| Compound | Symmetry | Case | Method | Remark | Calculated band gap [eV] |
|---|---|---|---|---|---|
| Sr2ZrSnO6 | I4/m, tetragonal | - | PBE0@PBE | - | 6.78 |
| ordered Sn0.5Ge0.5Se0.5Te0.5 | - | ultrathin sheet | HSE06@PBE | doubtful: the step to a band edge, which was taken from another method's bands, may not hold here | 0.88 |